Simulation summary

monoclinic HfTaN₂ (space group No. 5) by r²SCAN → mean distance from the Ta site to its 6 nearest neighbours 2.257 Å
monoclinic TiTa₃O₈ (space group No. 10) by PBEsol → mean distance from the Ta site to its 6 nearest neighbours 2.036 Å
Hf5TaN6 (space group P2/m) by PBEsol → mean distance from the Ta site to its 6 nearest neighbours 2.234 Å
B-Ta₂O₅ by PBE → mean distance from the Ta site to its 6 nearest neighbours 2.018 Å
monoclinic ordered Nb₀.₅Ta₀.₅O₂ (space group No. 8) by PBE+D3(BJ) → mean distance from the Ta site to its 6 nearest neighbours 2.067 Å